TASK predicts that an O vacancy near the interface of amorphous Al2O3 on amorphous InGa3Zn2O8 (3.0 Å into the amorphous Al2O3 from interface 1, at a site bonded to 3 Al) (remark: one site in one model; a metastable level in HSE06; the same calculation in HSE06 missed its lab check) has a +1/0 trap level above the valence band edge of amorphous InGa$_3$Zn$_2$O$_8$ of 2.11 eV.